Computed values

| Crystal | Symmetry | Method | Result |
|---|---|---|---|
| Ni$_5$Ga$_2$Te$_4$ | P$\bar{3}$m1, trigonal | r2SCAN+rVV10 | interband ε$_2$ at 0.5 eV 106; interband ε$_2$ at 0.75 eV 51; interband ε$_2$ at 1 eV 39; interband ε$_2$ at 1.25 eV 26; interband ε$_2$ at 1.5 eV 19; interband ε$_2$ at 2 eV 13 |
| SrIrGe | P4/nmm, tetragonal | r2SCAN+rVV10 | bulk modulus K 38 GPa |